First-principles data

Formula	Symmetry	System	Method	Result
AuHf₂B₂	Cmmm, #65	-	DFT (r2SCAN)	Vzz(Hf) 5.67 ×10²¹ V/m²; η of the EFG at Hf 0.83; Hf NQCC (absolute value) 462 MHz; Vzz(Au) -5.57 ×10²¹ V/m²; η of the EFG at Au 0.02
RuYNaH₆	F4̄3m, #216	T/K = 300	DFT (r2SCAN)	cutoff frequency for 50% of the phonon heat transport in 100 nm grains 102 cm-1; cutoff frequency for 90% of the phonon heat transport in 100 nm grains 182 cm-1